Calculated properties

According to HSE06+D3(BJ), an iodine-on-sulfur substitution in IrSF (R3m, no. 160) (1 in 16) (remark: doubtful: it includes the strain energy of another functional's geometry) has a substitution energy E_sub of 2.77 eV. At the r2SCAN meta-GGA level, As substituting for N in Lu2C3N6 (R32) (1 in 18) shows a substitution energy E_sub of 2.59 eV. According to HISS, AuTa8 (C2/m, no. 12) has an electronic DOS in a window of about ±0.4 eV centered on the Fermi energy of 0.609 states/eV per atom. According to r2SCAN meta-GGA, the (11-20) surface of MoNbN (P3m1, no. 156) (4.6 Å film) has a surface energy per unit area of 2.40 J/m^2. At the PET-MAD-S 1.6 (machine-learned potential) level, SrCaInN (Cmcm) (remark: without LO-TO splitting) shows a top zone-centre optical mode of 427 cm⁻¹. At the PET-OMat-S (machine-learned potential) level, a neutral vacant nickel site in NiCo5Fe2 (I4/mmm, no. 139) (32-atom cell, from the pure elements) shows a ΔEf of 1.93 eV. At the optPBE-vdW level, a neutral vacant selenium site (site 2 of 2) in Cd2PbSe3 (C2/c, no. 15) (36-atom cell, from the pure elements) (remark: doubtful: it includes the strain energy of another functional's geometry) shows a ΔEf of 1.95 eV. According to r2SCAN meta-GGA, the (10-10) surface of InAg2Ca (P6_3/mmc, no. 194) (4.1 Å film) (remark: doubtful) has a WF of 3.22 eV.